Simulation summary

According to HSE06 on r2SCAN geometries, a Ga atom (neighbours O at 1.84, 1.86, 1.86 and 1.87 Å; nearest metal Zn at 3.00 Å; 4.69 Å from the defect) at an O vacancy (charge +1; the missing O was bonded to 1 Ga and 2 Zn; nearest metals Zn at 1.5 Å, Zn at 1.8 Å, Ga at 2.9 Å, Zn at 3.0 Å and Zn at 3.5 Å) in non-crystalline Ga-Zn oxide of metal composition Ga:Zn = 1:5 (remark: a learned potential made the glass; it may ionize in a larger cell; this form is never the stable one in HSE06) has a local s spin magnetization inside the PAW sphere of 0.009 electrons, an atomic p spin population (PAW sphere) of 0.009 electrons and a l = 2 spin population in the atom's PAW augmentation sphere of 0.001 electrons.
At the LAK on r2SCAN geometries level, a Ga atom (neighbours O at 1.80, 1.82, 1.84 and 1.93 Å; nearest metal In at 2.98 Å; 2.61 Å from the defect) at interstitial H (charge 0; as H on metal; nearest metals Zn at 1.8 Å, Ga at 2.1 Å, Ga at 2.4 Å, Ga at 2.6 Å and Ga at 3.3 Å) in InGaZnO$_4$ (amorphous, quench rate = 3 K/ps) (remark: a learned potential made the glass; the structure isn't a minimum in HSE06; this form is never the stable one in HSE06) shows a local s spin magnetization inside the PAW sphere of -0.001 electrons, an atomic p spin population (PAW sphere) of -0.003 electrons and a l = 2 spin population in the atom's PAW augmentation sphere of 0.000 electrons.
At the LAK on r2SCAN geometries level, an H atom (neighbours Ga at 1.59 Å (which has 3 O); nearest O at 2.50 and 2.60 Å) at an O vacancy holding one H (charge 0; as H on metal; the missing O was bonded to 1 In, 1 Ga and 2 Zn; nearest metals In at 1.7 Å, In at 2.2 Å, In at 2.3 Å, Zn at 2.9 Å and Ga at 3.4 Å) in amorphous multicomponent oxide with In, Ga and Zn cations in a mole ratio of 4:2:3 (remark: a learned potential made the glass; this form is never the stable one in HSE06) shows a local s spin magnetization inside the PAW sphere of 0.001 electrons.
According to HSE06 on r2SCAN geometries, a Zn atom (neighbours O at 1.93, 1.98, 2.07 and 2.09 Å; H at 1.83 Å; nearest metal Ga at 2.84 Å; 1.83 Å from the defect) at interstitial H (charge 0; as H on metal; nearest metals Zn at 1.8 Å, Zn at 1.8 Å, Ga at 2.9 Å, Ga at 2.9 Å and Zn at 3.2 Å) in amorphous In-Ga-Zn oxide (In:Ga:Zn = 1:3:6) (remark: a learned potential made the glass; the structure isn't a minimum in HSE06; this form is never the stable one in HSE06) has a local s spin magnetization inside the PAW sphere of -0.011 electrons, an atomic p spin population (PAW sphere) of 0.000 electrons and a l = 2 spin population in the atom's PAW augmentation sphere of 0.039 electrons.
According to HSE06 on r2SCAN geometries, a Ga atom (neighbours O at 1.79, 1.80 and 1.89 Å; nearest metal Ga at 2.91 Å; 1.62 Å from the defect) at an O vacancy (charge +1; the missing O was bonded to 2 Ga and 1 Zn; nearest metals Ga at 1.6 Å, Ga at 1.9 Å, Zn at 2.1 Å, Zn at 3.8 Å and Ga at 3.8 Å) in amorphous multicomponent oxide with In, Ga and Zn cations in a mole ratio of 1:3:2 (remark: a learned potential made the glass; this form is never the stable one in HSE06) has a local s spin magnetization inside the PAW sphere of 0.034 electrons, an atomic p spin population (PAW sphere) of 0.063 electrons and a l = 2 spin population in the atom's PAW augmentation sphere of 0.017 electrons.
At the HSE06 on r2SCAN geometries level, a Ga atom (neighbours O at 1.81, 1.86, 1.87 and 1.89 Å; nearest metal In at 2.92 Å; 3.98 Å from the defect) at an O vacancy (charge +1; the missing O was bonded to 1 In and 2 Ga; nearest metals Ga at 1.9 Å, In at 2.2 Å, Ga at 2.4 Å, Ga at 3.4 Å and Ga at 3.7 Å) in amorphous In-Ga oxide (In:Ga = 1:5) (remark: a learned potential made the glass; this form is never the stable one in HSE06) shows a local s spin magnetization inside the PAW sphere of 0.003 electrons, an atomic p spin population (PAW sphere) of 0.002 electrons and a l = 2 spin population in the atom's PAW augmentation sphere of 0.001 electrons.
According to LAK on r2SCAN geometries, an O atom (neighbours Ga at 1.97 Å (which has 5 O), In at 2.09 Å (6 O), In at 2.10 Å (5 O); 3.15 Å from the defect) at an O vacancy (charge +1; the missing O was bonded to 3 In; nearest metals In at 1.9 Å, In at 2.1 Å, In at 2.3 Å, In at 3.4 Å and In at 3.4 Å) in non-crystalline In-Ga oxide of metal composition In:Ga = 2:1 (remark: a learned potential made the glass; this form is never the stable one in HSE06) has a local s spin magnetization inside the PAW sphere of 0.006 electrons and an atomic p spin population (PAW sphere) of 0.070 electrons.
At the r2SCAN level, an In atom (neighbours O at 2.02, 2.05, 2.09 and 2.14 Å; nearest metal In at 3.14 Å; 2.15 Å from the defect) at an O vacancy (charge +1; the missing O was bonded to 4 In; nearest metals In at 2.2 Å, In at 2.2 Å, In at 2.3 Å, In at 2.3 Å and Ga at 3.8 Å) in amorphous multicomponent oxide with In, Ga and Zn cations in a mole ratio of 3:1:1 (remark: a learned potential made the glass; it may ionize in a larger cell; this form is never the stable one in HSE06) shows a local s spin magnetization inside the PAW sphere of 0.003 electrons, an atomic p spin population (PAW sphere) of 0.001 electrons and a l = 2 spin population in the atom's PAW augmentation sphere of 0.003 electrons.
At the LAK on r2SCAN geometries level, an In atom (neighbours O at 2.09, 2.14, 2.17, 2.18, 2.20 and 2.27 Å; nearest metal Zn at 3.03 Å; 4.89 Å from the defect) at an O vacancy (charge +1; the missing O was bonded to 1 In, 1 Ga and 1 Zn; nearest metals In at 1.9 Å, Zn at 2.0 Å, Ga at 2.7 Å, Zn at 3.4 Å and Ga at 3.5 Å) in amorphous In-Ga-Zn oxide (In:Ga:Zn = 1:2:1) (remark: a learned potential made the glass; it may ionize in a larger cell; this form is never the stable one in HSE06) shows a local s spin magnetization inside the PAW sphere of 0.003 electrons, an atomic p spin population (PAW sphere) of 0.001 electrons and a l = 2 spin population in the atom's PAW augmentation sphere of 0.001 electrons.
At the LAK on r2SCAN geometries level, an O atom (neighbours Ga at 1.86 Å (which has 3 O), Zn at 1.94 Å (4 O), Zn at 1.95 Å (4 O); 3.47 Å from the defect) at an O vacancy holding one H (charge 0; as H on metal; the missing O was bonded to 1 Ga and 2 Zn; nearest metals Zn at 1.4 Å, Zn at 2.0 Å, Ga at 2.6 Å, Ga at 3.2 Å and Zn at 3.5 Å) in non-crystalline Ga-Zn oxide of metal composition Ga:Zn = 1:2 (remark: a learned potential made the glass; this form is never the stable one in HSE06) shows a local s spin magnetization inside the PAW sphere of 0.006 electrons and an atomic p spin population (PAW sphere) of 0.079 electrons.
According to HSE06 on r2SCAN geometries, an O atom (neighbours Ga at 1.87 Å (which has 4 O), Ga at 1.88 Å (4 O), Zn at 2.00 Å (3 O); 3.35 Å from the defect) at an O vacancy holding one H (charge 0; as H on metal; the missing O was bonded to 2 Ga and 1 Zn; nearest metals Ga at 1.8 Å, Zn at 2.0 Å, Ga at 2.9 Å, Zn at 3.0 Å and Zn at 3.1 Å) in non-crystalline Ga-Zn oxide of metal composition Ga:Zn = 1:1 (remark: a learned potential made the glass; this form is never the stable one in HSE06) has a local s spin magnetization inside the PAW sphere of 0.007 electrons and an atomic p spin population (PAW sphere) of 0.047 electrons.
According to r2SCAN, an H atom (neighbours Zn at 1.81 Å (which has 4 O); nearest O at 1.86 and 2.51 Å) with the most spin in its sphere at interstitial H (charge 0; as H on metal; nearest metals Zn at 1.8 Å, Zn at 2.3 Å, Zn at 2.3 Å, Ga at 2.3 Å and Ga at 2.5 Å) in amorphous multicomponent oxide with In, Ga and Zn cations in a mole ratio of 4:1:1 (remark: a learned potential made the glass; the structure isn't a minimum in HSE06; this form is never the stable one in HSE06) has a local s spin magnetization inside the PAW sphere of 0.234 electrons.
According to HSE06 on r2SCAN geometries, an O atom (neighbours Ga at 1.80 Å (which has 3 O), Ga at 1.86 Å (4 O), In at 2.60 Å (6 O); 2.96 Å from the defect) at an O vacancy (charge +1; the missing O was bonded to 1 In and 2 Ga; nearest metals Ga at 1.8 Å, Ga at 1.9 Å, In at 2.2 Å, Ga at 3.0 Å and Ga at 3.2 Å) in amorphous In-Ga-Zn oxide (In:Ga:Zn = 1:4:1) (remark: a learned potential made the glass; this form is never the stable one in HSE06) has a local s spin magnetization inside the PAW sphere of 0.003 electrons and an atomic p spin population (PAW sphere) of 0.065 electrons.
According to r2SCAN, a Ga atom (neighbours O at 1.84, 1.87, 1.91 and 1.93 Å; nearest metal Ga at 2.94 Å; 1.76 Å from the defect) at an O vacancy (charge +1; the missing O was bonded to 3 Ga; nearest metals Ga at 1.7 Å, Ga at 1.8 Å, Ga at 2.1 Å, Ga at 3.1 Å and Ga at 3.1 Å) in Ga$_2$O$_3$ in the amorphous state (remark: a learned potential made the glass; this form is never the stable one in HSE06) has a local s spin magnetization inside the PAW sphere of 0.014 electrons, an atomic p spin population (PAW sphere) of 0.013 electrons and a l = 2 spin population in the atom's PAW augmentation sphere of 0.007 electrons.
At the r2SCAN level, a Zn atom (neighbours O at 1.95, 1.98, 1.99 and 2.00 Å; nearest metal Zn at 2.77 Å; 3.06 Å from the defect) at interstitial H (charge 0; as H on metal; nearest metals Zn at 1.7 Å, Zn at 1.7 Å, Zn at 2.5 Å, Zn at 2.9 Å and Zn at 3.0 Å) in non-crystalline In-Zn oxide of metal composition In:Zn = 1:5 (remark: a learned potential made the glass; the structure isn't a minimum in HSE06; this form is never the stable one in HSE06) shows a local s spin magnetization inside the PAW sphere of -0.001 electrons, an atomic p spin population (PAW sphere) of -0.002 electrons and a l = 2 spin population in the atom's PAW augmentation sphere of 0.005 electrons.
At the LAK on r2SCAN geometries level, an In atom (neighbours O at 2.07, 2.09, 2.11, 2.13 and 2.36 Å; nearest metal In at 3.26 Å; 1.96 Å from the defect) at an O vacancy holding one H (charge 0; as H on metal; the missing O was bonded to 4 In; nearest metals In at 1.9 Å, In at 2.0 Å, In at 2.4 Å, In at 3.8 Å and In at 3.8 Å) in non-crystalline In-Ga oxide of metal composition In:Ga = 3:1 (remark: a learned potential made the glass; it may ionize in a larger cell; this form is never the stable one in HSE06) shows a local s spin magnetization inside the PAW sphere of 0.014 electrons, an atomic p spin population (PAW sphere) of 0.012 electrons and a l = 2 spin population in the atom's PAW augmentation sphere of 0.007 electrons.
According to r2SCAN, an In atom (neighbours O at 2.04, 2.04, 2.11 and 2.22 Å; nearest metal Zn at 2.96 Å; 2.32 Å from the defect) at an O vacancy (charge +1; the missing O was bonded to 2 In and 1 Zn; nearest metals Zn at 1.8 Å, In at 2.2 Å, In at 2.3 Å, Zn at 3.2 Å and Zn at 3.3 Å) in non-crystalline In-Zn oxide of metal composition In:Zn = 1:3 (remark: a learned potential made the glass; it may ionize in a larger cell; this form is never the stable one in HSE06) has a local s spin magnetization inside the PAW sphere of 0.005 electrons, an atomic p spin population (PAW sphere) of 0.005 electrons and a l = 2 spin population in the atom's PAW augmentation sphere of 0.004 electrons.
At the HSE06 on r2SCAN geometries level, an O atom (neighbours Zn at 1.92 Å (which has 4 O), In at 2.06 Å (4 O), In at 2.16 Å (6 O), Zn at 2.22 Å (5 O); 2.39 Å from the defect) at interstitial H (charge 0; as H on metal; nearest metals Zn at 1.7 Å, In at 2.0 Å, Zn at 2.3 Å, In at 2.8 Å and In at 2.9 Å) in amorphous In-Zn oxide (In:Zn = 1:2) (remark: a learned potential made the glass; the structure isn't a minimum in HSE06; this form is never the stable one in HSE06) shows a local s spin magnetization inside the PAW sphere of 0.003 electrons and an atomic p spin population (PAW sphere) of 0.110 electrons.
At the HSE06 on r2SCAN geometries level, an In atom (neighbours O at 2.08, 2.15, 2.16, 2.20, 2.23 and 2.28 Å; nearest metal In at 3.18 Å; 4.67 Å from the defect) at an O vacancy (charge +1; the missing O was bonded to 1 In and 3 Zn; nearest metals In at 1.8 Å, Zn at 1.9 Å, Zn at 2.2 Å, Zn at 2.6 Å and Zn at 3.3 Å) in non-crystalline In-Zn oxide of metal composition In:Zn = 1:1 (remark: a learned potential made the glass; it may ionize in a larger cell; this form is never the stable one in HSE06) shows a local s spin magnetization inside the PAW sphere of 0.003 electrons, an atomic p spin population (PAW sphere) of 0.003 electrons and a l = 2 spin population in the atom's PAW augmentation sphere of 0.001 electrons.
According to LAK on r2SCAN geometries, an In atom (neighbours O at 2.07, 2.10, 2.10, 2.29, 2.32 and 2.55 Å; nearest metal Ga at 3.18 Å; 4.02 Å from the defect) at an O vacancy (charge +1; the missing O was bonded to 3 Ga; nearest metals Ga at 1.8 Å, Ga at 2.0 Å, Ga at 2.5 Å, In at 3.4 Å and Ga at 3.9 Å) in non-crystalline In-Ga oxide of metal composition In:Ga = 1:1 (remark: a learned potential made the glass; it may ionize in a larger cell; this form is never the stable one in HSE06) has a local s spin magnetization inside the PAW sphere of 0.005 electrons, an atomic p spin population (PAW sphere) of 0.004 electrons and a l = 2 spin population in the atom's PAW augmentation sphere of 0.001 electrons.
At the HSE06 on r2SCAN geometries level, an In atom (neighbours O at 2.09, 2.11, 2.12, 2.15 and 2.17 Å; nearest metal In at 3.13 Å; 4.98 Å from the defect) at an O vacancy (charge +1; the missing O was bonded to 1 In and 2 Zn; nearest metals Zn at 1.8 Å, In at 2.0 Å, Zn at 2.3 Å, In at 3.1 Å and In at 3.6 Å) in non-crystalline In-Zn oxide of metal composition In:Zn = 5:1 (remark: a learned potential made the glass; it may ionize in a larger cell; this form is never the stable one in HSE06) shows a local s spin magnetization inside the PAW sphere of 0.002 electrons, an atomic p spin population (PAW sphere) of 0.002 electrons and a l = 2 spin population in the atom's PAW augmentation sphere of 0.001 electrons.
At the LAK on r2SCAN geometries level, a Zn atom (neighbours O at 1.88, 1.92 and 1.97 Å; nearest metal In at 3.00 Å; 2.42 Å from the defect) at an O vacancy (charge +1; the missing O was bonded to 1 In and 2 Zn; nearest metals Zn at 1.9 Å, In at 2.0 Å, Zn at 2.4 Å, Zn at 2.8 Å and In at 3.4 Å) in amorphous multicomponent oxide with In, Ga and Zn cations in a mole ratio of 1:1:2 (remark: a learned potential made the glass; this form is never the stable one in HSE06) shows a local s spin magnetization inside the PAW sphere of 0.003 electrons, an atomic p spin population (PAW sphere) of 0.006 electrons and a l = 2 spin population in the atom's PAW augmentation sphere of 0.009 electrons.
According to HSE06 on r2SCAN geometries, an O atom (neighbours Ga at 1.80 Å (which has 4 O), Ga at 1.83 Å (3 O); 2.72 Å from the defect) at an O vacancy holding one H (charge 0; as H on metal; the missing O was bonded to 3 Ga; nearest metals Ga at 1.7 Å, Ga at 1.9 Å, Ga at 2.1 Å, Ga at 3.4 Å and Ga at 3.5 Å) in non-crystalline Ga-Zn oxide of metal composition Ga:Zn = 5:1 (remark: a learned potential made the glass; it may ionize in a larger cell; this form is never the stable one in HSE06) has a local s spin magnetization inside the PAW sphere of 0.015 electrons and an atomic p spin population (PAW sphere) of 0.072 electrons.
At the LAK on r2SCAN geometries level, a Ga atom (neighbours O at 1.80, 1.82, 1.88 and 2.00 Å; nearest metal Ga at 2.68 Å; 2.4 Å from the defect) at an O vacancy (charge +1; the missing O was bonded to 3 Ga; nearest metals Ga at 1.7 Å, Ga at 2.4 Å, Zn at 3.3 Å, Zn at 3.4 Å and Ga at 3.5 Å) in amorphous Ga-Zn oxide (Ga:Zn = 2:1) (remark: a learned potential made the glass; this form is never the stable one in HSE06) shows a local s spin magnetization inside the PAW sphere of 0.001 electrons, an atomic p spin population (PAW sphere) of 0.007 electrons and a l = 2 spin population in the atom's PAW augmentation sphere of 0.009 electrons.